Simulation summary

Ag2SbTeO7 [Imma, no. 74] by r2SCAN -> net magnetization 0.11 μB/atom
NaGe2N3 [Imm2, no. 44] by HSE06 -> calculated VBM–CBM gap 2.50 eV
WS2:Nb ([Nb] = 10^17 cm⁻³, growth temperature 900 °C, anion share 0.8) by r2SCAN (remark: in holes, at the solubility limit) -> common logarithm of the doping limit per cubic centimetre 20.74
Os [P63/mmc], (0001) surface by r2SCAN -> surface energy σ 3.22 J/m²